ScSbO$_3$ (space group #160)
functional: r2SCAN shifted to the HSE06 gap
refractive index at 589 nm (across c): 2.16
refractive index at 589 nm (along c): 2.06

TlPbAs3S6 (space group Fdd2)
functional: r2SCAN shifted to the HSE06 gap
refractive index at 589 nm (along a): 3.19
refractive index at 589 nm (along b): 3.23
refractive index at 589 nm (along c): 2.95

Co2Ti3P6TeO24 (space group R3)
functional: r2SCAN+U shifted to the HSE06 gap
refractive index at 589 nm (across c): 1.85
refractive index at 589 nm (along c): 0.46

calcium plutonium oxide Ca$_3$PuO$_6$ (space group #148)
functional: r2SCAN shifted to the HSE06 gap
refractive index at 589 nm (across c): 2.00
refractive index at 589 nm (along c): 1.96